DFT results

the aqueous [WF(OH)<sub>3</sub>(H<sub>2</sub>O)<sub>2</sub>] complex (distorted octahedral, triplet) was studied in ωB97M-V/SMD//B3LYP-D4 with no outer waters, where its W partial atomic charge (IAO) equals 1.77 e, its partial charge of the coordinated fluorine atom in the intrinsic atomic orbital basis equals -0.65 e, its IAO charge per coordinated OH group (avg.) equals -0.49 e, its average IAO charge per water ligand equals 0.17 e, its charge of the most positive hydrogen atom in the intrinsic atomic orbital basis equals 0.443 e and its spin population on W equals 1.85.